DFT results

According to r2SCAN+rVV10, SrGeAs2 [No. 15] has an electron effective mass me* at 11° from a of 0.29 m0, an effective electron mass in the b direction of 0.31 m0 and an effective mass of electrons at an angle of 11° to the normal of the ab plane of 1.5 m0.
At the r²SCAN level, K2UTiN4 [No. 10] shows an effective electron mass in the b direction of 0.80 m0, an electron effective mass me* at 3° from a of 1.7 m0 and an effective mass of electrons at an angle of 3° to the normal of the ab plane of 14 m0.
At the r²SCAN level, TlCuMnS2 [No. 119] shows an electron effective mass in the ab plane of 0.31 m0 and an effective electron mass in the c direction of 0.82 m0.
According to r2SCAN+U+rVV10, C12H24Cl2N4NiO18Sr2 [P-1] has an electron effective mass me* at 6° from a of 13 m0.
At the r2SCAN+rVV10 level, TlNpBr6 [No. 148] shows an electron effective mass in the ab plane of 2.5 m0 and an effective electron mass in the c direction of 2.7 m0.
According to r2SCAN+U, LiAgCo2F8 [No. 65] has an electron m* (∥ a) of 0.28 m0.
According to r2SCAN+U, PbFeO4 [No. 13] has a me* at 10° from [101] of 1.3 m0, an effective electron mass in the b direction of 1.5 m0 and a me* at 16° from [10−1] of 2.9 m0.
According to r2SCAN+rVV10, TlLaSe2 [No. 166] has an electron effective mass in the ab plane of 1.0 m0 and an effective electron mass in the c direction of 2.1 m0.
At the r2SCAN+rVV10 level, MgCdTe2 [No. 160] shows an electron effective mass in the ab plane of 0.14 m0 and an effective electron mass in the c direction of 0.18 m0.
At the r²SCAN level, beta-Sn2P2O7 [No. 2] shows a me* at 6° from [011] of 0.60 m0, a me* at 21° from the (100) plane normal of 1.0 m0 and a me* at 5° from [11−1] of 1.3 m0.
At the r2SCAN+U level, Co(SO4)2 [No. 1] shows a me* at 23° from [111] of 34 m0.
According to r²SCAN, K2YPuO4 [P2/m] has an effective electron mass in the b direction of 8.6 m0 and an electron m* (∥ a) of 12 m0.
At the r²SCAN level, Sc2O2S [No. 70] shows an effective electron mass in the c direction of 0.71 m0, an electron m* (∥ a) of 1.7 m0 and an effective electron mass in the b direction of 1.8 m0.
At the r2SCAN+rVV10 level, LaI2F [No. 160] shows an electron effective mass in the ab plane of 1.6 m0 and an effective electron mass in the c direction of 2.7 m0.
According to r2SCAN+rVV10, PmHBr2 [No. 160] has an electron effective mass in the ab plane of 1.7 m0 and an effective electron mass in the c direction of 1.1 m0.
At the r²SCAN level, Li4Y3AsS8 [No. 166] shows an electron effective mass in the ab plane of 0.45 m0 and an effective electron mass in the c direction of 0.70 m0.
At the r2SCAN+rVV10 level, C10H12F2O2S [No. 4] shows an electron m* (∥ a) of 1.3 m0 and an effective electron mass in the b direction of 4.1 m0.
At the r²SCAN level, Sr2CuWO6 [No. 12] shows an effective electron mass in the c direction of 2.5 m0 and an effective electron mass in the b direction of 3.2 m0.
At the r²SCAN level, Tl3CuCd2F9 [No. 12] shows an effective electron mass in the b direction of 1.3 m0, an effective electron mass in the c direction of 2.7 m0 and an electron m* (∥ a) of 47 m0.
At the r2SCAN+rVV10 level, K2Ca2BiSb [No. 99] shows an electron effective mass in the ab plane of 0.31 m0 and an effective electron mass in the c direction of 0.43 m0.
According to r²SCAN, alpha-Ga4GeO8 has an effective electron mass in the b direction of 0.27 m0, an electron effective mass along a direction 11° from [001] of 0.29 m0 and a me* at 11° from the (100) plane normal of 0.32 m0.
At the r²SCAN level, Ag5Al2F12 [C2/m] shows an electron m* (∥ a) of 4.8 m0 and an effective electron mass in the b direction of 9.4 m0.
According to r2SCAN+rVV10, K2(NH3)H2 [No. 8] has a me* at 9° from [10−1] of 1.1 m0, an effective electron mass in the b direction of 1.5 m0 and an effective mass of electrons at an angle of 20° to the normal of the ab plane of 1.5 m0.
At the r2SCAN+rVV10 level, C12H12Cl4N2O4 [No. 15] shows an electron effective mass along a direction 3° from [001] of 7.3 m0, a me* at 3° from the (100) plane normal of 23 m0 and an effective electron mass in the b direction of 32 m0.
According to r²SCAN, Ba7H12F2 [No. 174] has an electron effective mass in the ab plane of 2.4 m0 and an effective electron mass in the c direction of 0.77 m0.
According to r2SCAN+U, Tl2MnF4 [I4/mmm] has an electron effective mass in the ab plane of 0.52 m0 and an effective electron mass in the c direction of 0.79 m0.
At the r2SCAN+rVV10 level, GaH4Br [No. 1] shows an electron m* (∥ a) of 0.69 m0, an electron effective mass at 2° from the normal to the ac plane of 1.5 m0 and an effective mass of electrons at an angle of 2° to the normal of the ab plane of 2.7 m0.
According to r2SCAN+rVV10, CsI4 [P21/c] has an electron effective mass me* at 17° from a of 5.6 m0 and an effective electron mass in the b direction of 12 m0.
At the r2SCAN+rVV10 level, CsLaCdBr6 [P-31c] shows an electron effective mass in the ab plane of 0.85 m0 and an effective electron mass in the c direction of 4.8 m0.
According to r2SCAN+rVV10, SrPrCuTe3 [No. 63] has an electron m* (∥ a) of 0.29 m0, an effective electron mass in the c direction of 0.94 m0 and an effective electron mass in the b direction of 1.1 m0.
According to r²SCAN, Sc3O3(AsO4) [No. 160] has an electron effective mass in the ab plane of 2.9 m0 and an effective electron mass in the c direction of 1.3 m0.
According to r2SCAN+rVV10, RbBr2F [No. 123] has an electron effective mass in the ab plane of 2.5 m0 and an effective electron mass in the c direction of 0.16 m0.